Computed values

O-substituted monolayer MoS2 (8.6 O per nm² on S sites), recoil ejection of Mo from the surface, kick along the outward normal to the Mo atom, which has 3 Mo-S and 3 Mo-O bonds to the surface and lies 1.63 Å below the highest atom, 1.40 nm² cell at 0 K
functional: r²SCAN
average Mo-S bond length to the surface before the kick: 2.41 angstrom
average Mo-O bond length to the surface before the kick: 2.12 angstrom
initial Bader charge of the Mo recoil atom: 1.48 e
mean Bader charge on the bonded O neighbors before the kick: -0.95 e
mean Bader charge on the bonded S neighbors before the kick: -0.53 e